Computed values

Compound, Symmetry, Case, Method, Remark, Result
CuNi5Te8, I-4m2, -, PBEsol+DMFT, -, maximum long-time d-shell magnetic moment in the paramagnetic phase 0.113 Bohr magnetons; maximum short-time (τ = 0) d-shell moment 1.017 Bohr magnetons
Zr3Ir4, R-3, "Pt substituting for Ir (14-fold site), 1 in 16", LDA, doubtful: it includes the strain energy of another functional's geometry, substitution energy -0.60 eV
Bi3SbTe2, C2/c, -, PBEsol, -, volume 31.9 Å^3/atom
NiCuS4, C2/c, "ultrathin sheet, 2-layer", r2SCAN, -, work function 5.20 eV
Pb3CdSnS5, R3m, "(11-20) surface, 4.1 Å film", vdW-DF2, -, electron affinity 3.55 eV
Nb4SnC2S, P-6m2, "(11-20) surface, 6.5 Å film", HSE06, doubtful: it includes the strain energy of another functional's geometry, specific surface energy 2.16 J/m^2
(001)-oriented FeRhS4 surface, P2_1/c, film 11.0 angstroms in thickness, r2SCAN, -, IP 4.89 eV
(10-11)-oriented MgFe6Ge4 surface, R-3m, film 8.4 angstroms in thickness, PBEsol, -, net magnetization 0.86 μ_B/atom
(0001)-oriented Ni3Ge2 surface, R-3m, film 18.3 angstroms in thickness, r²SCAN+rVV10, -, work function 4.81 eV
SiSbSe3, -, "Vac_Sb^0 in a sheet, 30-atom cell, μi = μi(pure element)", r²SCAN+SOC, doubtful: it includes the strain energy of another functional's geometry, ΔEf 1.72 eV
In2Ga3As3Sb2, Cm, "Te_As (site 1 of 3), sublattice concentration 1/9", HSE06, doubtful: it includes the strain energy of another functional's geometry, substitution energy 0.77 eV
(001)-oriented Mg8Rh2Au surface, C2/m, film 6.2 angstroms in thickness, r2SCAN, -, specific surface energy 1.16 J/m^2
Sn4PtS3Se7, Cm, "ultrathin sheet, 2-layer", SCAN+rVV10, doubtful, electron affinity 5.25 eV
NiCu3Al2, P3m1, -, MACE-MPA-0 (machine-learned potential), -, E_form -0.05 eV atom⁻¹
Ta2Nb4As3P3, Cm, "V substituting for Nb (site 1 of 4), 1 in 12", rev-vdW-DF2, -, electronic density of states near the Fermi level (within about 0.4 eV) 0.279 states/eV per atom
La2Rh4ZnGa3, P-4m2, "neutral Ga vacancy (4-fold site), 30-atom cell, from the pure elements", PBEsol, -, ΔEf 2.08 eV